Calculations on a film with its surfaces parallel to the (001) planes of Cr2Rh5 (~10 Å thick ({11-23} of the parent hexagonal lattice)) with optB88-vdW yield a D(E) averaged from about 0.2 eV below to about 0.2 eV above EF of 1.250 states/eV per atom, a spin polarization near the Fermi level of 9.23 % and a largest local magnetic moment (spin contribution) of 2.630 Bohr magnetons.

Calculations on a (110)-oriented surface of Co2NiGa3 (#123) (7.9 Å thick film) with HSE06 hybrid DFT yield a D(E) averaged from about 0.2 eV below to about 0.2 eV above EF of 0.285 states/eV per atom, a spin polarization near the Fermi level of 10.65 % and a largest local magnetic moment (spin contribution) of 1.863 Bohr magnetons.

With DFT (PBEsol), we obtain for a (110)-oriented surface of Y3ScIr4 (#123) (11.6 Å thick film) (remark: doubtful) a D(E) averaged from about 0.2 eV below to about 0.2 eV above EF of 0.827 states/eV per atom.

With DFT (PBEsol), we obtain for the (110) surface of YMn4Si2 (Cmmm) (14.7 Å film) a D(E) averaged from about 0.2 eV below to about 0.2 eV above EF of 0.843 states/eV per atom.

With HSE06 hybrid DFT, we obtain for a (11-20)-oriented surface of TaMo3C2N2 (#187) (7.2 Å thick film) a D(E) averaged from about 0.2 eV below to about 0.2 eV above EF of 0.312 states/eV per atom.

Calculations on a film with its surfaces parallel to the (10-10) planes of Ti4Nb3Pt2 (≈8-Å-thick layer with the outermost Pt substituted by Au, indices in the ordered crystal's lattice basis) with MS1 yield a D(E) averaged from about 0.2 eV below to about 0.2 eV above EF of 1.061 states/eV per atom.

With DFT (PBEsol), we obtain for the (001) surface of ScAlGe (I4/mmm) (13.7 Å film) a D(E) averaged from about 0.2 eV below to about 0.2 eV above EF of 0.466 states/eV per atom.

With OFR2, we obtain for TiTaIn2 (P4/mmm) a D(E) averaged from about 0.2 eV below to about 0.2 eV above EF of 0.573 states/eV per atom and a mean Fermi speed of 3.952 10⁵ m/s.

With DFT-LDA, we obtain for a (010)-oriented surface of Sr2PdIn2 (#12) (8.8 Å thick film) a D(E) averaged from about 0.2 eV below to about 0.2 eV above EF of 0.687 states/eV per atom.

With r2SCAN meta-GGA, we obtain for the (100) surface of SrPdZnGa2 (I-4m2) (8.7 Å film) (remark: doubtful) a D(E) averaged from about 0.2 eV below to about 0.2 eV above EF of 0.553 states/eV per atom.

Calculations on a (110) film of MoCr (about 10 Å thick, with Fe for the outermost Cr) with r2SCAN meta-GGA yield a D(E) averaged from about 0.2 eV below to about 0.2 eV above EF of 0.855 states/eV per atom and a spin polarization near the Fermi level of 13.91 %.

Calculations on a (100)-oriented surface of ZrPdAg (#107) (8.7 Å thick film) with DFT (PBEsol) yield a D(E) averaged from about 0.2 eV below to about 0.2 eV above EF of 0.933 states/eV per atom.

With DFT-LDA, we obtain for a (110)-oriented surface of Ti3GeC (#63) (12.1 Å thick film) a D(E) averaged from about 0.2 eV below to about 0.2 eV above EF of 0.828 states/eV per atom.

With HSE06 hybrid DFT, we obtain for the (10-10) surface of ThNiAl (P-62m) (12.0 Å film) a D(E) averaged from about 0.2 eV below to about 0.2 eV above EF of 0.471 states/eV per atom.

With DFT-LDA, we obtain for a (100)-oriented surface of Ta5Cr (#12) (9.7 Å thick film) a D(E) averaged from about 0.2 eV below to about 0.2 eV above EF of 1.189 states/eV per atom.

With MS-PBEl, we obtain for the (010) surface of Sr3RuC4 (C2/m) (9.4 Å film) a D(E) averaged from about 0.2 eV below to about 0.2 eV above EF of 0.654 states/eV per atom.